An In atom (bonded to 5 O; 2.29 Å from the defect) at an O vacancy (charge +2; the missing O was bonded to 1 In, 1 Ga and 1 Zn; nearest metals Zn at 1.7 Å, In at 2.3 Å, Ga at 2.3 Å, Ga at 3.3 Å and Zn at 3.5 Å) in reduced-density amorphous InGaZnO4 (ρ = 4.75 g cm⁻³) was studied in r2SCAN meta-GGA (remark: not checked against measurements; a learned potential made the glass; without the cell's charged background, about 0.2 eV higher per unit of positive charge; with the core hole its sign may differ), where its ΔEB(In 1s, initial state) with respect to the pristine-film In average equals 0.80 eV and its initial-state indium 1s core-electron binding energy minus that of the same atom without the defect equals 0.27 eV.